Ti(OiPr)4 adsorbed on bare Cu(111) (molecular adsorbate, areal density 0.67 nm⁻²) was studied in r2SCAN+rVV10, where its shortest O-Cu bond length between adsorbate and surface equals 2.22 angstrom, its largest change in Ti–O bond distance upon adsorption equals 0.038 angstrom and its largest change in C–O bond distance upon adsorption equals 0.031 angstrom.